Calculated properties

orthorhombic cesium thallium copper bromide CsTlCu₂Br₄ (space group I222, no. 23) / PET-MAD-S 1.6+D3(BJ) (machine-learned potential) / softest optical mode frequency at q = 0 (negative if unstable) 21.14 cm-1
triclinic C₁₆H₃₀Si₂ (space group P1̄, no. 2), at 1.5 GPa / rVV10 (remark: doubtful: the cell isn't fully relaxed) / softest optical mode frequency at q = 0 (negative if unstable) 64.78 cm-1
trigonal intermetallic FeRh₂Pt₃ (space group P3m1, no. 156) / MACE-MPA-0 (machine-learned potential) / softest optical mode frequency at q = 0 (negative if unstable) 42.92 cm-1
monoclinic C₇H₁₀O₅ (space group P2₁, no. 4), at 1.5 GPa / r2SCAN+D3(BJ) / softest optical mode frequency at q = 0 (negative if unstable) 57.60 cm-1
monoclinic Ir₃Se₂Te₄ (space group C2/m, no. 12) / PET-OMat-S (machine-learned potential) / softest optical mode frequency at q = 0 (negative if unstable) 59.19 cm-1
tetragonal In₄NPAs₂ (space group P4̄m2, no. 115) / MACE-MPA-0 (machine-learned potential) / softest optical mode frequency at q = 0 (negative if unstable) 43.77 cm-1
rhombohedral BiAg₃Rb₂KSb (space group R3m, no. 160) / PET-OMat-S (machine-learned potential) / softest optical mode frequency at q = 0 (negative if unstable) 36.48 cm-1
tetragonal intermetallic Ni₂AgCu₃ (space group P4/mmm, no. 123) / PET-OMat-S (machine-learned potential) / softest optical mode frequency at q = 0 (negative if unstable) 82.85 cm-1
trigonal ordered Cs₀.₅K₀.₅GeBi (space group P3m1, no. 156) / PET-OMat-S (machine-learned potential) / softest optical mode frequency at q = 0 (negative if unstable) 26.57 cm-1
Co4InSn2Sb (space group I4/mmm) / DFT-LDA / softest optical mode frequency at q = 0 (negative if unstable) -122.6 cm-1
trigonal MoZrCN (space group P3m1, no. 156) / PET-OMat-S (machine-learned potential) / softest optical mode frequency at q = 0 (negative if unstable) 71.71 cm-1
YSc2InC (space group P4/mmm) / GGA-PBEsol / softest optical mode frequency at q = 0 (negative if unstable) 104.0 cm-1
monoclinic Al₂Ga₄NSb₅ (space group Pm, no. 6) / MACE-MPA-0 (machine-learned potential) / softest optical mode frequency at q = 0 (negative if unstable) -113.9 cm-1
tetragonal intermetallic Cr₈Os (space group I4/mmm, no. 139) / PET-OMat-S (machine-learned potential) / softest optical mode frequency at q = 0 (negative if unstable) 130.2 cm-1
hexagonal Ta₂Ca₃O₃Te₄ (space group P6₃, no. 173) / GGA-PBEsol / softest optical mode frequency at q = 0 (negative if unstable) -82.65 cm-1
monoclinic MgSbTe₂Cl (space group C2/m, no. 12) / GGA-PBEsol / softest optical mode frequency at q = 0 (negative if unstable) 41.44 cm-1
hexagonal yttrium ruthenium gallium germanide Y₃RuGa₃Ge₂ (space group P6̄2m, no. 189) / GGA-PBEsol / softest optical mode frequency at q = 0 (negative if unstable) 107.4 cm-1
cubic intermetallic TiCoNiZn (space group F4̄3m, no. 216) / HSE / softest optical mode frequency at q = 0 (negative if unstable) 196.0 cm-1
CrMn2Pd (space group Fm-3m) / GGA-PBEsol (remark: doubtful) / softest optical mode frequency at q = 0 (negative if unstable) 181.2 cm-1
YCuSe2 (space group C2/m) / PET-OMAD-S (machine-learned potential) / softest optical mode frequency at q = 0 (negative if unstable) 67.69 cm-1
tetragonal intermetallic YPdAl₅ (space group P4/mmm, no. 123) / GGA-PBEsol / softest optical mode frequency at q = 0 (negative if unstable) 135.7 cm-1
orthorhombic intermetallic MnFe₆Pt (space group Pmm2, no. 25) / PET-OMat-S (machine-learned potential) / softest optical mode frequency at q = 0 (negative if unstable) 72.86 cm-1
tetragonal intermetallic PtPdAgGa (space group P4mm, no. 99) / GGA-PBEsol / softest optical mode frequency at q = 0 (negative if unstable) 82.79 cm-1
HgZnS2 (space group P63mc) / r²SCAN / softest optical mode frequency at q = 0 (negative if unstable) 26.01 cm-1
tetragonal Sc₅As₄S (space group I4/mmm, no. 139) / GGA-PBEsol / softest optical mode frequency at q = 0 (negative if unstable) 66.58 cm-1
CdGa4P4Se (space group Cm) / SevenNet-0 (machine-learned potential) / softest optical mode frequency at q = 0 (negative if unstable) 33.26 cm-1
monoclinic C₇H₄Cl₂Se (space group P2₁/m, no. 11) / rVV10 / softest optical mode frequency at q = 0 (negative if unstable) 24.67 cm-1
tetragonal Mg₂Ba₂AsSbF₂ (space group P4mm, no. 99) / GGA-PBEsol / softest optical mode frequency at q = 0 (negative if unstable) 64.70 cm-1
trigonal Hg₃STe₂ (space group P3m1, no. 156) / GGA-PBEsol / softest optical mode frequency at q = 0 (negative if unstable) 14.68 cm-1
tetragonal beryllium cobalt silicide BeCo₂Si (space group P4/mmm, no. 123) / GGA-PBEsol / softest optical mode frequency at q = 0 (negative if unstable) 198.2 cm-1
rhombohedral Ca₂BO₃F (space group R3̄c, no. 167) / AM05 / softest optical mode frequency at q = 0 (negative if unstable) 12.11 cm-1
rhombohedral SrGeH₆ (space group R3̄m, no. 166) / SOGGA / softest optical mode frequency at q = 0 (negative if unstable) -238.2 cm-1